Relaxed structures from a DFT study of vanadium (V, which isn't a vacancy) on Si's site next to a vacancy of C in SiC (P63mc)

They can include metastable forms and reference structures, such as a clean host or a free molecule. Learned potentials proposed many of the starting structures, and made any amorphous part.

A periodic cell (C199Si199V, charge +1, net moment 2 μB), relaxed in DD-r2SCAN (15.1% exact exchange):
399
Lattice="15.3472 0 0 -7.6736 13.291 0 0 0 20.0951" pbc="T T T"
Si -3.07 10.642 0.014
Si -4.597 13.287 0.014
Si -1.543 13.287 0.014
C 3.033 0.021 1.897
C 6.174 0.021 1.898
C 9.219 0 1.883
C 12.277 0.001 1.882
C 15.335 0 1.883
C -1.536 2.659 1.883
C 1.529 2.669 1.883
C 4.604 2.664 1.883
C 7.678 2.669 1.883
C 10.743 2.659 1.883
C -3.07 5.316 1.883
C -0.001 5.317 1.882
C 3.069 5.319 1.883
C 6.138 5.319 1.883
C 9.208 5.317 1.882
C -1.529 7.966 1.883
C 1.536 7.974 1.883
C 4.604 7.975 1.883
C 7.671 7.974 1.883
C 10.736 7.966 1.883
C -3.07 10.592 1.898
C 0.004 10.631 1.883
C 3.071 10.632 1.883
C 6.137 10.632 1.883
C 9.203 10.631 1.883
Si -0.003 1.774 2.505
Si 3.063 1.78 2.496
Si 6.144 1.78 2.496
Si 9.21 1.774 2.505
Si 12.277 1.772 2.508
Si -1.535 4.431 2.508
Si 1.533 4.436 2.506
Si 4.604 4.435 2.507
Si 7.674 4.436 2.506
Si 10.742 4.431 2.508
Si -3.07 7.087 2.505
Si 0.003 7.086 2.506
Si 3.07 7.09 2.509
Si 6.137 7.09 2.509
Si 9.204 7.086 2.506
Si -4.609 9.738 2.496
Si -1.531 9.738 2.496
Si 1.538 9.745 2.507
Si 4.604 9.746 2.509
Si 7.669 9.745 2.507
Si -6.149 12.406 2.496
Si 0.009 12.406 2.496
Si 3.073 12.403 2.506
Si 6.134 12.403 2.506
V -3.07 12.405 2.772
C 0.001 1.772 4.401
C 3.082 1.775 4.396
C 6.125 1.775 4.396
C 9.206 1.772 4.401
C 12.277 1.772 4.401
C -1.535 4.431 4.401
C 1.537 4.431 4.4
C 4.604 4.433 4.401
C 7.67 4.431 4.4
C 10.742 4.431 4.401
C -3.07 7.091 4.401
C 0.002 7.091 4.4
C 3.069 7.089 4.401
C 6.138 7.089 4.401
C 9.206 7.091 4.4
C 1.536 9.746 4.401
C 4.604 9.746 4.401
C 7.671 9.746 4.401
C -4.613 9.757 4.396
C -1.527 9.757 4.396
C -6.135 12.393 4.396
C -0.005 12.393 4.396
C 3.068 12.402 4.4
C 6.139 12.402 4.4
Si 3 0.04 5.044
Si 6.207 0.04 5.044
Si 9.22 0.008 5.028
Si 12.277 0.003 5.025
Si 15.334 0.008 5.028
Si 1.522 2.666 5.028
Si 4.604 2.675 5.03
Si 7.685 2.666 5.028
Si 10.745 2.66 5.023
Si 13.809 2.66 5.023
Si -0.003 5.315 5.025
Si 3.07 5.321 5.024
Si 6.137 5.321 5.024
Si 9.21 5.315 5.025
Si 12.277 5.314 5.023
Si -1.535 7.961 5.028
Si 1.538 7.974 5.024
Si 4.604 7.975 5.023
Si 7.669 7.974 5.024
Si 10.742 7.961 5.028
Si -3.07 10.554 5.044
Si 0.014 10.625 5.03
Si 3.072 10.63 5.024
Si 6.135 10.631 5.024
Si 9.193 10.625 5.03
C 0.001 -0.001 6.906
C 9.207 -0.001 6.906
C 12.277 0 6.907
C -1.535 2.658 6.906
C 1.536 2.658 6.906
C 4.604 2.661 6.908
C 7.672 2.658 6.906
C 10.742 2.658 6.906
C -3.07 5.317 6.906
C 0 5.317 6.907
C 3.069 5.317 6.907
C 6.138 5.317 6.907
C 9.207 5.317 6.907
C -4.605 7.976 6.906
C -1.535 7.976 6.906
C 1.535 7.975 6.907
C 4.604 7.975 6.907
C 7.672 7.975 6.907
C -3.07 10.647 6.897
C 0.001 10.632 6.908
C 3.069 10.633 6.907
C 6.138 10.633 6.907
C 9.206 10.632 6.908
C -4.593 13.285 6.897
C -1.547 13.285 6.897
Si 1.525 0.892 7.538
Si 4.604 0.897 7.541
Si 7.682 0.892 7.538
Si 10.745 0.888 7.539
Si 13.809 0.888 7.539
Si -0.004 3.546 7.539
Si 3.068 3.55 7.54
Si 6.139 3.55 7.54
Si 9.211 3.546 7.539
Si 12.277 3.545 7.538
Si -1.535 6.2 7.539
Si 1.535 6.203 7.539
Si 4.604 6.204 7.539
Si 7.672 6.203 7.539
Si 10.743 6.2 7.539
Si -3.07 8.85 7.538
Si 0.004 8.858 7.54
Si 3.07 8.86 7.539
Si 6.137 8.86 7.539
Si 9.204 8.858 7.54
Si -4.614 11.514 7.541
Si -1.526 11.514 7.541
Si 1.539 11.517 7.54
Si 4.604 11.519 7.539
Si 7.668 11.517 7.54
C 1.537 0.885 9.422
C 4.604 0.886 9.422
C 7.67 0.885 9.422
C 10.742 0.886 9.426
C 13.812 0.886 9.426
C 0 3.544 9.426
C 3.069 3.545 9.426
C 6.138 3.545 9.426
C 9.207 3.544 9.426
C 12.277 3.545 9.425
C -1.535 6.203 9.426
C 1.534 6.203 9.426
C 4.604 6.203 9.426
C 7.673 6.203 9.426
C 10.743 6.203 9.426
C -3.07 8.864 9.422
C 0 8.861 9.426
C 3.069 8.861 9.426
C 6.138 8.861 9.426
C 9.207 8.861 9.426
C -4.604 11.52 9.422
C -1.536 11.52 9.422
C 1.534 11.519 9.426
C 4.604 11.519 9.426
C 7.673 11.519 9.426
Si 9.209 -0.001 10.049
Si 12.277 0 10.05
Si 15.345 -0.001 10.049
Si -1.536 2.659 10.05
Si 1.535 2.66 10.049
Si 7.673 2.66 10.049
Si 10.743 2.659 10.05
Si -3.07 5.316 10.05
Si 0 5.317 10.05
Si 6.138 5.318 10.05
Si 9.207 5.317 10.05
Si -1.534 7.975 10.049
Si 4.604 7.975 10.05
Si 7.672 7.975 10.05
Si 10.741 7.975 10.049
Si 3.069 0 10.05
Si 6.138 0 10.05
Si 4.604 2.661 10.05
Si 3.069 5.318 10.05
Si 1.536 7.975 10.05
Si -3.07 10.634 10.05
Si 0.002 10.632 10.05
Si 3.07 10.632 10.05
Si 6.137 10.632 10.05
Si 9.206 10.632 10.05
C 0 0.001 11.93
C 3.069 0 11.93
C 6.138 0 11.93
C 9.207 0.001 11.93
C 12.277 0.001 11.931
C -1.535 2.659 11.931
C 1.534 2.658 11.93
C 4.604 2.658 11.931
C 7.673 2.658 11.93
C 10.742 2.659 11.931
C -3.07 5.317 11.931
C -0.001 5.317 11.931
C 3.069 5.317 11.931
C 6.138 5.317 11.931
C 9.208 5.317 11.931
C -4.604 7.976 11.93
C -1.536 7.976 11.93
C 1.534 7.975 11.931
C 4.604 7.975 11.932
C 7.673 7.975 11.931
C -6.139 10.634 11.931
C -3.07 10.634 11.93
C -0.001 10.634 11.931
C 3.069 10.633 11.931
C 6.139 10.633 11.931
Si -0.001 1.773 12.561
Si 3.069 1.773 12.562
Si 6.138 1.773 12.562
Si 9.208 1.773 12.561
Si 12.277 1.773 12.561
Si -1.535 4.431 12.561
Si 1.534 4.431 12.561
Si 4.604 4.431 12.561
Si 7.673 4.431 12.561
Si 10.743 4.431 12.561
Si -3.07 7.089 12.561
Si -0.001 7.089 12.561
Si 3.069 7.089 12.561
Si 6.138 7.089 12.561
Si 9.208 7.089 12.561
Si -4.605 9.747 12.561
Si -1.535 9.747 12.561
Si 1.534 9.747 12.561
Si 4.604 9.747 12.561
Si 7.673 9.747 12.561
Si -6.14 12.405 12.561
Si -3.07 12.405 12.562
Si 0 12.405 12.561
Si 3.069 12.405 12.561
Si 6.138 12.405 12.561
C 0 1.772 14.449
C 3.069 1.772 14.45
C 6.138 1.772 14.45
C 9.208 1.772 14.449
C 12.277 1.773 14.449
C -1.535 4.431 14.449
C 1.534 4.43 14.449
C 7.673 4.43 14.449
C 10.742 4.431 14.449
C -3.07 7.089 14.449
C -0.001 7.089 14.449
C 3.069 7.089 14.45
C 6.138 7.089 14.45
C 9.208 7.089 14.449
C -4.604 9.748 14.45
C -1.536 9.748 14.45
C 4.604 9.747 14.45
C -6.139 12.406 14.45
C -3.07 12.405 14.45
C -0.001 12.406 14.45
C 3.068 12.406 14.449
C 6.139 12.406 14.449
C 4.604 4.43 14.45
C 1.534 9.748 14.45
C 7.674 9.748 14.45
Si 0 0.001 15.071
Si 3.069 0 15.073
Si 6.138 0 15.073
Si 9.207 0.001 15.071
Si 12.277 0.001 15.07
Si -1.535 2.659 15.07
Si 1.534 2.658 15.071
Si 4.604 2.658 15.072
Si 7.673 2.658 15.071
Si 10.743 2.659 15.07
Si -3.07 5.317 15.07
Si -0.001 5.317 15.07
Si 3.069 5.317 15.071
Si 6.138 5.317 15.071
Si 9.208 5.317 15.07
Si -4.604 7.975 15.071
Si -1.536 7.975 15.071
Si 1.534 7.975 15.071
Si 4.604 7.975 15.071
Si 7.673 7.975 15.071
Si -6.139 10.634 15.072
Si -3.07 10.634 15.073
Si -0.001 10.634 15.072
Si 3.069 10.633 15.071
Si 6.138 10.633 15.071
C 0 0.001 16.955
C 3.07 0 16.957
C 6.138 0 16.957
C 9.207 0.001 16.955
C 12.277 0 16.954
C -1.535 2.659 16.954
C 1.534 2.658 16.955
C 4.604 2.658 16.956
C 7.673 2.658 16.955
C 10.742 2.659 16.954
C -3.07 5.317 16.954
C -0.001 5.317 16.954
C 3.069 5.317 16.955
C 6.138 5.317 16.955
C 9.208 5.317 16.954
C -4.604 7.976 16.955
C -1.536 7.976 16.955
C 1.534 7.975 16.955
C 4.604 7.975 16.955
C 7.673 7.975 16.955
C -6.139 10.634 16.956
C -3.07 10.634 16.957
C -0.001 10.634 16.956
C 3.069 10.633 16.955
C 6.138 10.633 16.955
Si 1.536 0.886 17.585
Si 4.604 0.886 17.587
Si 7.672 0.886 17.585
Si 10.742 0.887 17.581
Si 13.812 0.887 17.581
Si -0.001 3.544 17.581
Si 3.069 3.545 17.582
Si 6.138 3.545 17.582
Si 9.208 3.544 17.581
Si 12.277 3.545 17.581
Si -1.535 6.203 17.581
Si 1.534 6.203 17.582
Si 4.604 6.203 17.582
Si 7.673 6.203 17.581
Si 10.743 6.203 17.581
Si -3.07 8.863 17.585
Si -0.001 8.861 17.582
Si 3.069 8.861 17.582
Si 6.138 8.861 17.582
Si 9.208 8.861 17.582
Si -4.604 11.52 17.587
Si -1.536 11.52 17.587
Si 1.534 11.519 17.582
Si 4.604 11.519 17.581
Si 7.673 11.519 17.582
C 1.537 0.885 19.477
C 4.604 0.886 19.48
C 7.67 0.885 19.477
C 10.743 0.887 19.472
C 13.812 0.887 19.472
C -0.001 3.545 19.472
C 3.069 3.545 19.474
C 6.138 3.545 19.474
C 9.208 3.545 19.472
C 12.277 3.545 19.473
C -1.536 6.203 19.472
C 1.534 6.203 19.473
C 4.604 6.203 19.473
C 7.673 6.203 19.473
C 10.743 6.203 19.472
C -3.07 8.864 19.477
C 0 8.861 19.474
C 3.069 8.861 19.473
C 6.138 8.861 19.473
C 9.207 8.861 19.474
C -4.604 11.52 19.48
C -1.536 11.52 19.48
C 1.535 11.519 19.474
C 4.604 11.519 19.473
C 7.673 11.519 19.474
Si -0.001 0.001 20.09
Si 9.208 0.001 20.09
Si 12.277 0 20.09
Si -1.536 2.659 20.091
Si 1.534 2.659 20.09
Si 4.604 2.659 20.09
Si 7.674 2.659 20.09
Si 10.743 2.659 20.091
Si -3.07 5.317 20.091
Si -0.001 5.317 20.09
Si 3.069 5.317 20.091
Si 6.138 5.317 20.091
Si 9.208 5.317 20.09
Si -4.604 7.975 20.09
Si -1.536 7.975 20.09
Si 1.535 7.975 20.091
Si 4.604 7.975 20.091
Si 7.672 7.975 20.091
Si -6.14 10.633 20.09
Si 0 10.633 20.09
Si 3.069 10.633 20.091
Si 6.138 10.633 20.091

A periodic cell (C199Si199V, net moment 1 μB), relaxed in DD-r2SCAN (15.1% exact exchange):
399
Lattice="15.3472 0 0 -7.6736 13.291 0 0 0 20.0951" pbc="T T T"
Si 0.002 0 0.001
Si 9.211 0.003 -0.001
Si -1.533 2.659 -0.002
Si 1.537 2.656 0.002
Si 4.606 2.657 0.003
Si 7.677 2.659 -0.001
Si -3.068 5.318 -0.002
Si 0.001 5.317 -0.001
Si 3.07 5.316 -0.001
Si 6.14 5.316 -0.001
Si -4.603 7.976 0.001
Si -1.535 7.978 0.002
Si 1.535 7.976 -0.001
Si 4.604 7.975 -0.002
Si 7.673 7.974 -0.001
Si -6.14 10.633 0.003
Si -3.072 10.648 0.041
Si 0 10.635 0.003
Si 3.069 10.634 -0.001
Si 6.138 10.633 -0.001
Si -4.592 13.282 0.041
Si -1.543 13.287 0.042
C 3.042 0.012 1.923
C 6.181 0.025 1.926
C 9.229 0.003 1.88
C 12.281 0.002 1.881
C -1.532 2.66 1.883
C 1.533 2.667 1.887
C 4.607 2.663 1.884
C 7.687 2.675 1.88
C 10.749 2.662 1.882
C -3.067 5.318 1.883
C 0.002 5.318 1.884
C 3.07 5.318 1.884
C 6.139 5.318 1.884
C 9.212 5.319 1.881
C -1.528 7.97 1.887
C 1.536 7.975 1.884
C 4.603 7.974 1.883
C 7.67 7.972 1.884
C 10.736 7.967 1.884
C -3.073 10.604 1.923
C 0.005 10.633 1.884
C 3.071 10.633 1.884
C 6.135 10.631 1.884
C 9.2 10.628 1.885
C 7.662 13.289 1.884
Si 0.002 1.771 2.508
Si 3.069 1.77 2.505
Si 6.155 1.788 2.509
Si 9.215 1.776 2.508
Si 12.281 1.774 2.509
Si -1.533 4.432 2.509
Si 1.536 4.432 2.509
Si 4.604 4.431 2.509
Si 7.679 4.438 2.509
Si 10.746 4.433 2.509
Si -3.07 7.091 2.508
Si 0.002 7.089 2.509
Si 3.069 7.088 2.511
Si 6.136 7.087 2.511
Si 9.205 7.086 2.509
Si -4.61 9.741 2.509
Si -1.537 9.748 2.505
Si 1.535 9.747 2.509
Si 4.601 9.745 2.511
Si 7.667 9.743 2.509
Si -6.148 12.403 2.509
Si 0.021 12.411 2.509
Si 3.078 12.406 2.509
Si 6.135 12.404 2.509
V -3.052 12.416 2.883
C 3.094 1.743 4.4
C 0.003 1.767 4.402
C 6.159 1.814 4.395
C 9.218 1.778 4.401
C 12.282 1.773 4.401
C -1.533 4.432 4.402
C 1.539 4.423 4.402
C 4.601 4.428 4.401
C 7.679 4.44 4.401
C 10.746 4.434 4.401
C -3.073 7.094 4.402
C -0.004 7.096 4.402
C 3.065 7.086 4.402
C 6.132 7.084 4.402
C 9.2 7.085 4.402
C -4.645 9.726 4.402
C 1.532 9.746 4.401
C 4.597 9.743 4.402
C 7.654 9.736 4.401
C -1.548 9.783 4.4
C -6.178 12.381 4.402
C 0.047 12.402 4.395
C 3.081 12.405 4.401
C 6.131 12.401 4.402
Si 6.171 0.018 4.938
Si 9.23 0.007 5.023
Si 12.279 0.002 5.024
Si 1.537 2.645 5.025
Si -1.532 2.659 5.022
Si 4.615 2.659 5.022
Si 7.69 2.673 5.023
Si 10.75 2.662 5.021
Si -3.068 5.319 5.022
Si -0.001 5.316 5.024
Si 3.07 5.315 5.023
Si 6.138 5.314 5.022
Si 9.21 5.317 5.024
Si -1.545 7.983 5.025
Si 1.534 7.976 5.023
Si 4.599 7.972 5.023
Si 7.664 7.967 5.023
Si 10.731 7.96 5.027
Si -3.131 10.621 5.005
Si 0.006 10.643 5.023
Si 3.067 10.633 5.022
Si 6.127 10.629 5.023
Si 9.176 10.615 5.026
Si -4.646 13.243 5.004
Si 7.654 13.289 5.027
C 9.212 0.002 6.905
C 12.278 0.001 6.909
C -1.533 2.658 6.907
C 1.538 2.653 6.905
C 4.605 2.656 6.903
C 7.677 2.661 6.905
C 10.746 2.66 6.907
C -3.069 5.318 6.907
C 0 5.317 6.907
C 3.068 5.315 6.907
C 6.137 5.314 6.907
C 9.209 5.316 6.909
C -1.538 7.98 6.905
C 1.533 7.975 6.907
C 4.601 7.973 6.907
C 7.669 7.971 6.908
C 10.739 7.973 6.908
C -3.082 10.649 6.884
C -0.001 10.635 6.903
C 3.067 10.633 6.907
C 6.133 10.631 6.908
C 9.198 10.627 6.908
C -4.597 13.273 6.884
C -1.545 13.285 6.858
C 7.67 13.288 6.908
Si 1.533 0.882 7.525
Si 4.608 0.881 7.515
Si 7.669 0.884 7.514
Si 10.744 0.889 7.537
Si 13.81 0.887 7.538
Si 0.001 3.543 7.535
Si 3.072 3.543 7.534
Si 6.14 3.543 7.534
Si 9.211 3.544 7.537
Si 12.279 3.546 7.536
Si -1.535 6.204 7.535
Si 1.535 6.203 7.536
Si 4.603 6.201 7.536
Si 7.672 6.2 7.537
Si 10.743 6.201 7.538
Si -3.074 8.862 7.525
Si 0 8.864 7.534
Si 3.067 8.861 7.536
Si 6.135 8.859 7.537
Si 9.201 8.856 7.538
Si -4.616 11.513 7.536
Si -1.537 11.525 7.515
Si 1.534 11.521 7.534
Si 4.601 11.519 7.537
Si 7.666 11.516 7.538
C 1.537 0.882 9.417
C 4.603 0.882 9.41
C 7.668 0.883 9.412
C 10.742 0.887 9.426
C 13.812 0.886 9.427
C 0.001 3.544 9.424
C 3.07 3.543 9.423
C 6.138 3.543 9.423
C 9.209 3.544 9.426
C 12.279 3.545 9.426
C -1.535 6.204 9.424
C 1.534 6.203 9.426
C 4.603 6.202 9.426
C 7.672 6.201 9.426
C 10.743 6.203 9.427
C -3.072 8.865 9.417
C -0.001 8.862 9.423
C 3.068 8.861 9.426
C 6.137 8.86 9.427
C 9.205 8.859 9.427
C -4.608 11.517 9.422
C -1.539 11.52 9.41
C 1.533 11.519 9.423
C 4.602 11.519 9.427
C 7.67 11.518 9.427
Si 0 -0.001 10.045
Si 6.137 -0.001 10.039
Si 9.205 0.001 10.042
Si 12.276 0 10.048
Si -1.534 2.659 10.048
Si 1.536 2.657 10.044
Si 4.604 2.655 10.042
Si 7.672 2.656 10.042
Si 10.743 2.659 10.048
Si -3.069 5.317 10.048
Si 0 5.317 10.047
Si 3.069 5.316 10.047
Si 6.138 5.315 10.047
Si 9.207 5.316 10.048
Si -4.606 7.976 10.046
Si -1.536 7.977 10.044
Si 1.534 7.975 10.047
Si 4.602 7.974 10.048
Si 7.671 7.973 10.049
Si -3.071 10.635 10.043
Si -0.003 10.635 10.042
Si 3.067 10.633 10.047
Si 6.136 10.632 10.049
Si 9.205 10.631 10.048
Si -4.603 13.289 10.043
C 0.001 0 11.929
C 3.07 0 11.927
C 6.137 0 11.925
C 9.206 0.001 11.927
C 12.277 0 11.931
C -1.534 2.658 11.931
C 1.535 2.656 11.928
C 4.604 2.656 11.927
C 7.673 2.656 11.927
C 10.743 2.659 11.931
C -3.069 5.317 11.931
C 0 5.316 11.93
C 3.069 5.315 11.931
C 6.138 5.315 11.931
C 9.208 5.316 11.931
C -4.604 7.976 11.929
C -1.536 7.976 11.928
C 1.533 7.975 11.931
C 4.603 7.974 11.931
C 7.673 7.974 11.932
C -6.14 10.633 11.931
C -3.07 10.634 11.927
C -0.003 10.634 11.927
C 3.068 10.633 11.931
C 6.138 10.633 11.932
Si 0 1.772 12.56
Si 3.07 1.771 12.559
Si 6.138 1.771 12.558
Si 9.208 1.772 12.559
Si 12.278 1.772 12.56
Si -1.535 4.431 12.56
Si 1.534 4.429 12.559
Si 4.604 4.428 12.559
Si 7.673 4.429 12.559
Si 10.743 4.431 12.56
Si -3.07 7.089 12.56
Si -0.001 7.089 12.559
Si 3.068 7.088 12.56
Si 6.138 7.088 12.56
Si 9.208 7.089 12.56
Si -4.604 9.748 12.56
Si -1.536 9.748 12.559
Si 1.532 9.748 12.559
Si 4.603 9.747 12.56
Si 7.673 9.747 12.561
Si -6.138 12.405 12.56
Si -3.069 12.405 12.559
Si -0.002 12.406 12.558
Si 3.068 12.406 12.559
Si 6.139 12.405 12.56
C 0.001 1.772 14.45
C 6.139 1.771 14.45
C 9.208 1.772 14.449
C 12.278 1.773 14.449
C -1.535 4.431 14.449
C 1.534 4.429 14.45
C 4.604 4.428 14.45
C 7.674 4.429 14.449
C 10.743 4.431 14.449
C -3.07 7.09 14.45
C -0.001 7.089 14.45
C 3.068 7.088 14.45
C 6.139 7.088 14.45
C 9.209 7.09 14.45
C 1.533 9.748 14.45
C 4.603 9.747 14.45
C -0.001 12.406 14.45
C 3.068 12.406 14.449
C 6.14 12.406 14.45
C 3.07 1.771 14.45
C -4.603 9.748 14.451
C -1.536 9.748 14.45
C 7.674 9.747 14.451
C -6.138 12.406 14.451
C -3.069 12.405 14.45
Si 0.001 0 15.073
Si 3.071 0 15.076
Si 6.138 0 15.076
Si 9.207 0.001 15.072
Si 12.278 0 15.07
Si -1.534 2.659 15.071
Si 1.535 2.657 15.073
Si 4.604 2.656 15.074
Si 7.673 2.657 15.072
Si 10.743 2.659 15.07
Si -3.069 5.317 15.071
Si 0 5.317 15.071
Si 3.069 5.316 15.071
Si 6.139 5.315 15.071
Si 9.208 5.317 15.071
Si -4.603 7.976 15.073
Si -1.536 7.976 15.073
Si 1.534 7.975 15.071
Si 4.604 7.975 15.071
Si 7.674 7.975 15.072
Si -6.138 10.634 15.074
Si -3.069 10.634 15.076
Si -0.002 10.635 15.074
Si 3.068 10.634 15.071
Si 6.139 10.633 15.072
C 0.002 0.001 16.957
C 3.071 -0.001 16.961
C 6.138 0 16.961
C 9.207 0.001 16.956
C 12.278 0.001 16.954
C -1.534 2.659 16.954
C 1.536 2.657 16.957
C 4.605 2.656 16.959
C 7.674 2.657 16.956
C 10.744 2.659 16.953
C -3.069 5.318 16.954
C 0 5.317 16.955
C 3.07 5.316 16.955
C 6.139 5.316 16.955
C 9.209 5.317 16.954
C -4.603 7.977 16.957
C -1.536 7.977 16.958
C 1.534 7.976 16.955
C 4.604 7.975 16.955
C 7.674 7.975 16.955
C -6.137 10.634 16.959
C -3.069 10.635 16.961
C -0.002 10.635 16.959
C 3.069 10.634 16.955
C 6.139 10.633 16.955
Si 1.539 0.884 17.593
Si 4.605 0.883 17.598
Si 7.671 0.885 17.592
Si 10.743 0.887 17.582
Si 13.814 0.887 17.583
Si 0.001 3.544 17.584
Si 3.07 3.543 17.586
Si 6.139 3.544 17.585
Si 9.209 3.545 17.582
Si 12.279 3.545 17.582
Si -1.534 6.204 17.584
Si 1.535 6.203 17.583
Si 4.604 6.202 17.583
Si 7.674 6.202 17.583
Si 10.744 6.204 17.583
Si -3.069 8.866 17.593
Si -0.001 8.862 17.586
Si 3.069 8.862 17.583
Si 6.139 8.861 17.583
Si 9.209 8.862 17.585
Si -4.602 11.52 17.596
Si -1.537 11.521 17.598
Si 1.534 11.52 17.585
Si 4.604 11.52 17.583
Si 7.674 11.519 17.585
C 1.542 0.882 19.484
C 4.605 0.883 19.491
C 7.67 0.884 19.483
C 10.745 0.889 19.471
C 13.814 0.887 19.472
C 0.002 3.545 19.474
C 3.071 3.544 19.475
C 6.14 3.544 19.474
C 9.211 3.546 19.471
C 12.28 3.546 19.472
C -1.534 6.205 19.474
C 1.536 6.203 19.473
C 4.605 6.203 19.473
C 7.674 6.202 19.473
C 10.745 6.204 19.472
C -3.069 8.869 19.484
C 0 8.862 19.475
C 3.07 8.862 19.473
C 6.138 8.861 19.474
C 9.207 8.86 19.475
C -4.604 11.519 19.488
C -1.537 11.522 19.491
C 1.535 11.521 19.474
C 4.604 11.52 19.473
C 7.673 11.519 19.475
Si 12.279 0.002 20.092
Si 10.746 2.66 20.092
Si 9.21 5.317 20.092
